DFT results

DFT (LDA) predicts that La,Ta co-doped antipolar orthorhombic Pbca HfO2 with 3.12% La and 3.12% Ta on the cation sites (zero stress, one Hf30LaTaO64 special quasirandom structure (SQS)) (remark: not checked against measurements) has an energy relative to the polar o-phase (Pca2_1) of -19.2 meV per formula unit.
DFT-r2SCAN gives tetragonal (P42/nmc) HfO2 with Si on 6.25% of the cation sites, with the dopants filling adjacent cation planes in turn, normal to the polar phase's c axis (stress-free, Hf30Si2O64 cell) (remark: the same calculation in r2SCAN+rVV10 missed its lab check; the tetragonal cell is distorted, and is tetragonal only on average) an energy relative to the polar o-phase (Pca2_1) of -12.0 meV per formula unit.
HSE06 on r2SCAN+rVV10 geometries predicts that non-polar orthorhombic HfO2 (space group Pbcn) doped with 75 cat.% Zr (zero stress, one Zr24Hf8O64 special quasirandom structure (SQS)) (remark: not checked against measurements) has an energy relative to the polar o-phase (Pca2_1) of 31.8 meV per formula unit.
DFT (LDA) predicts that antipolar o-ZrO2 (Pbca) containing 6.25% La and 3.12% Ti on a cation basis plus compensating V_O on 1.56% of the O sublattice (zero stress, one Zr29La2TiO63 special quasirandom structure (SQS)) (remark: not checked against measurements) has an energy relative to the polar o-phase (Pca2_1) of -8.9 meV per formula unit.
r2SCAN+rVV10 gives tetragonal (P42/nmc) HfO2 with Ba on 3.12% of the cation sites and compensating vacancies on 1.56% of the O sites (stress-free, one quasi-random Hf31BaO63 cell) (remark: this method missed its lab check; the tetragonal cell is distorted, and is tetragonal only on average) an energy relative to the polar o-phase (Pca2_1) of 56.7 meV per formula unit.
DFT-PBEsol gives monoclinic (P21/c) HfO2 with Al on 6.25% and Ti on 3.12% of cation sites and compensating vacancies on 1.56% of O sites (zero stress, one Hf29Al2TiO63 special quasirandom structure (SQS)) (remark: not checked against measurements) an energy relative to the polar o-phase (Pca2_1) of -52.3 meV per formula unit.
HSE06 on r2SCAN+rVV10 geometries gives antipolar orthorhombic (Pbca) HfO2 with Zr on 75% of the cation sites, with the dopants filling adjacent cation planes in turn, normal to the polar phase's b axis (stress-free, Zr24Hf8O64 cell) (remark: not checked against measurements) an energy relative to the polar o-phase (Pca2_1) of -9.0 meV per formula unit.
DFT-r2SCAN gives HfO2:La (tetragonal P42/nmc, 6.25 cat.% La, compensating V_O at 1.56% of O sites, dopants sequentially filling adjacent cation planes ⊥ polar-phase c axis) (Hf30La2O63 cell at its equilibrium lattice parameters) (remark: the same calculation in r2SCAN+rVV10 missed its lab check; the tetragonal cell is distorted, and is tetragonal only on average) an energy relative to the polar o-phase (Pca2_1) of 8.6 meV per formula unit.
DFT-PBEsol predicts that Sb-doped tetragonal (P42/nmc) Hf0.5Zr0.5O2 with Sb on 6.25% of cation sites and compensating vacancies on 1.56% of O sites (zero stress, one Hf15Zr15Sb2O63 special quasirandom structure (SQS)) (remark: the same calculation in r2SCAN+rVV10 missed its lab check; the tetragonal cell is distorted, and is tetragonal only on average) has an energy relative to the polar o-phase (Pca2_1) of 18.8 meV per formula unit.
DFT-r2SCAN gives Dy-doped monoclinic HfO2 (P21/c) with Dy on 6.25% of cation sites and charge-compensating vacancies on 1.56% of O sites (zero stress, one Hf30Dy2O63 special quasirandom structure (SQS)) (remark: not checked against measurements) an energy relative to the polar o-phase (Pca2_1) of -51.3 meV per formula unit.
DFT-r2SCAN predicts that Sb-doped monoclinic Hf0.5Zr0.5O2 (P21/c) with Sb on 12.5% of cation sites and charge-compensating vacancies on 3.12% of O sites (zero stress, one Hf14Zr14Sb4O62 special quasirandom structure (SQS)) (remark: not checked against measurements) has an energy relative to the polar o-phase (Pca2_1) of -34.0 meV per formula unit.
DFT (LDA) predicts that Sn-doped antipolar o-Hf0.5Zr0.5O2 (Pbca) with Sn on 6.25% of cation sites and 1.56% of O sites vacant without charge compensation (zero stress, one Hf15Zr15Sn2O63 special quasirandom structure (SQS)) (remark: not checked against measurements) has an energy relative to the polar o-phase (Pca2_1) of -10.5 meV per formula unit.
HSE06 on r2SCAN+rVV10 geometries predicts that Al-doped monoclinic HfO2 (P21/c) with Al on 6.25% of cation sites and charge-compensating vacancies on 1.56% of O sites (zero stress, one Hf30Al2O63 special quasirandom structure (SQS)) (remark: not checked against measurements) has an energy relative to the polar o-phase (Pca2_1) of -68.0 meV per formula unit.
HSE06 on r2SCAN+rVV10 geometries predicts that P42/nmc-phase ZrO2 with 12.5% Y and 6.25% Ce cation substitution, compensated by vacancies on 3.12% of the O sites (zero stress, one Zr26Y4Ce2O62 special quasirandom structure (SQS)) (remark: the same calculation in r2SCAN+rVV10 missed its lab check; the polar phase is strongly distorted) has an energy relative to the polar o-phase (Pca2_1) of -30.5 meV per formula unit.
HSE06 on r2SCAN+rVV10 geometries gives orthorhombic antipolar HfO2 (space group No. 61, Pbca) containing ytterbium on 6.25% of its cation sites and charge-balancing oxygen vacancies on 1.56% of its O sites (zero stress, one Hf30Yb2O63 special quasirandom structure (SQS)) (remark: not checked against measurements) an energy relative to the polar o-phase (Pca2_1) of -9.2 meV per formula unit.
DFT (LDA) predicts that Ti-substituted Hf0.5Zr0.5O2 with the tetragonal P42/nmc structure and an Ti cation fraction of 6.25% (zero stress, one Hf15Zr15Ti2O64 special quasirandom structure (SQS)) (remark: the same calculation in r2SCAN+rVV10 missed its lab check) has an energy relative to the polar o-phase (Pca2_1) of 34.5 meV per formula unit.